DFT results

C49 zirconium disilicide, (010) biaxial strain, ε∥ = +2%, ε⊥ = 0 by PBEsol -> density of states N(E) averaged over approximately EF ± 0.2 eV 0.249 states/eV per atom, E_strain 14.15 meV atom⁻¹, avg. in-plane stress (+ = tension) 6.645 GPa
W2Mo2S7Te (space group No. 156), -0.8% [11-20] uniaxial strain by GFN1-xTB (tight binding) -> theoretical direct band gap 1.403 eV
KLaZrTiO6 (space group F-43m) by r²SCAN -> mean atomic volume 13 Å^3/atom
CaGeTe2 (space group R-3m) by LDA -> theoretical E_gap 1.6 eV
Ni2Co9Fe (space group No. 156) by PBEsol+DMFT -> largest lasting magnetic moment of any d shell in the paramagnetic regime 1.541 μB, max. d-shell μ_inst 2.270 μB, quasiparticle mass renormalisation 2.148
SnTa2ZrSe8 (space group No. 10) by r2SCAN+rVV10 -> shortest Zr–neighbor distance in the first coordination shell 2.676 angstrom, maximum distance from Zr to its first-shell neighbors 2.688 angstrom
Zr2GeAsTe2 (space group No. 115) by r2SCAN+D3(BJ) -> enthalpy of formation -1.0 eV/atom
Hf2Sc3N4 (space group No. 166), -0.5% [0001] uniaxial strain by HSE06 -> density of states N(E) averaged over approximately EF ± 0.2 eV 0.245 states/eV per atom, E_strain 0.315 meV atom⁻¹, σ (uniaxial, tension positive) -1.577 GPa
AlInS2 (space group No. 140) by rev-vdW-DF2 -> enthalpy of formation -1.0 eV/atom
InRbS2 (space group No. 166) by r²SCAN -> bulk modulus 48 GPa
Ti2Co4GeAl (space group No. 123) by MACE-MPA-0 (machine-learned potential) -> min. optical phonon freq. at Γ (imag. as negative) 128.1 1/cm
C6H9N3Se2 (space group No. 4) by r2SCAN+D3(BJ) -> theoretical direct band gap 1.656 eV
Ca2CoZnO2S2 (space group P3m1) by TPSS -> maximum spin magnetic moment on a single atom 2.203 μB
C8H14O6Se2 (space group No. 2), lattice parameters set to C8H14O6S2 values by rVV10 -> theoretical direct band gap 4.107 eV
CdMg2Se3 (space group No. 12) by PET-MAD-S 1.6 (machine-learned potential) -> mean atomic volume 21 Å^3/atom
CoAuMnGe (space group No. 216) by r²SCAN -> enthalpy of formation 0.0 eV/atom